Simulation summary

tetragonal Sc2BC2 [I4/mmm], (1 1 0) facet, 4.7-Å-thick slab | LDA | calculated band gap: 0.0 eV
CdBe4S3Se2 [R3m] | HSE | calculated band gap: 3.2 eV
tetragonal HfZrSiGeO8 [I-4] | r2SCAN+rVV10 | calculated band gap: 4.6 eV
GaAlN2, (11-20)-oriented film, thickness: approx. 8 Å | GGA-PBE | calculated band gap: 2.0 eV